compound & system & functional & remark & initial-state σ(ΔE$_{B}$) of Zn 1s across atoms [eV] & min. Zn 1s ΔE$_{B}$ (initial state, vs. mean) [eV] & highest initial-state Zn 1s binding energy minus the mean for the same atoms [eV] \\
\hline
amorphous In-Ga-Zn-O (In:Ga:Zn = 1:4:1) & 12 Zn atoms, defect-free, melt-quenched sample 3 & r2SCAN & not checked against measurements; a learned potential made the glass & 0.28 & -0.52 & 0.50 \\